Within N12, the neutral sulfur vacancy (V$_{S}$) in S1 Se1 W1 (No. 62) (24-atom cell, from the pure elements) (remark: doubtful: it includes the strain energy of another functional's geometry) is found to have an E$_f$ of 3.41 eV. Within PBEsol, Al1 Au1 Nb1(110) surface (No. 107) (8.4 Å film) is found to have a γ$_{surf}$ of 1.70 J/m2. Sn substituting for Te in PtTe2 (P-3m1) (1 in 18) was studied in AM05, where its density of states N(E) averaged over approximately E$_F$ ± 0.4 eV equals 0.383 states/eV per atom. Within PET-OMat-S (machine-learned potential), Al3 Cu1 Hf1 Ni1 Pd1 Zr2 (No. 6) is found to have an aggregate shear-wave velocity V$_S$ of 2.683 km s⁻¹ and a Θ$_D$ (elastic) of 349.1 K.